Task: estimate the r²SCAN result for a statistically disordered mixed crystal of Ta$_{2.5}$V$_{2.5}$Ge$_3$ (I4/mcm).
Answer: formation energy -0.38 eV per atom